Computed values

Cd<sub>2</sub>MnVO<sub>6</sub> (Cmcm) / PBE+U / a-axis length 8.804 Å / b lattice parameter 13.11 Å / cell length c 5.577 Å